First-principles data

At the transition-state theory on rev-vdW-DF2//r²SCAN+rVV10 level, Mo(CO)6 adsorbed on hydroxylated m-ZrO2(-111) with 4.5 bridging OH/nm² (1.33 nm² supercell) (remark: not checked against measurements) shows a log10 k_des (k_des in s⁻¹) for desorption of the intact molecule at 150 °C of 12.3.

At the DFT (LDA) level, wurtzite-type Al0.67Sc0.33N with gallium substituted on 16.7% of the cation sites ((0001) film, biaxial strain ε = -1%, one quasi-random cation arrangement in an Al24Sc16Ga8N48 cell) (remark: not checked against measurements) shows an open-circuit LA velocity along c, vL^D of 8.24 km s⁻¹.

According to r²SCAN+rVV10, TaCl5 adsorbed on a full inhibitor layer of aniline (bound by aniline → C6H6N* + ½ H2; 2.6 per nm²) on clean Mo(110) surface (1.54 nm² supercell) (remark: not checked against measurements) has a molecular adsorption energy (negative if bound) of -1.09 eV.

According to r²SCAN with HSE06 band edges, Al at the Ge position in zinc-blende GeSi (F-43m) (Δμi = 0 for all elements, relative to the elemental phases) (remark: not checked against measurements) has a formation energy ΔEf with the Fermi level at the center of the bandgap of 0.51 eV and a most stable charge state with the Fermi level at midgap of -1 e.